Computed values

crystal; symmetry; functional; remark; formation energy per atom [eV atom⁻¹]
ZrPbSe3; Pm-3m; DFT-HSE06; -; -0.83
Cd2SeO; P-4m2; MACE-MPA-0 (machine-learned potential); -; -0.82
Sn2Ru3VNb; R3m; DFT-PBEsol; -; -0.26
U2CoPtSn; Pmc21; DFT (LDA); doubtful: it includes the strain energy of another functional's geometry; -0.26
In2Zn5S8; I-4m2; DFT-r2SCAN; -; -0.89
Ta2WSiC4; P3m1; MS-B86bl; doubtful: it includes the strain energy of another functional's geometry; 0.24
GaNb4C2As; P-6m2; RPA@r2SCAN; -; -0.68
Ni2CuIn; P4/mmm; DFT-PBEsol; -; -0.09
BiAuBaS3; P21/m; DFT-r2SCAN; -; -0.99
TiY2CaP4; P2/m; SCAN+rVV10; doubtful: it includes the strain energy of another functional's geometry; -1.46
Pt3ZrSe6Te2; P3m1; PET-OMat-S (machine-learned potential); doubtful: it includes the strain energy of another functional's geometry; -0.61
Pt8Sc2As; P4/mmm; DFT-PBEsol; -; -0.87
In2Sc6N; Fm-3m; DFT-PBEsol; -; -0.82
ZrIrSi; P-62m; r2SCAN+SOC; -; -1.03
Ta2P3; C2/m; r2SCAN+rVV10; doubtful: it includes the strain energy of another functional's geometry; -0.65
SnIn2ZnAs4; I-42m; DFT-PBEsol; -; -0.17